| crystal | space group | method | remark | mixing energy relative to Ru₃ZnSi₂ and Ru₃ZnGe₂ in the P4/mmm structure [meV per atom] |
|---|---|---|---|---|
| Ru6Zn2SiGe3 | I4mm | r2SCAN meta-GGA | doubtful: the cell and its end members may not have kept one structure | 9.143 |